compound & space group & functional & lowest zone-center optical phonon frequency (negative if imaginary) [cm⁻¹] \\
\hline
trigonal Zn$_6$SSe$_2$Te$_3$ & P3m1 & Stillinger-Weber (force field) & 34.82 \\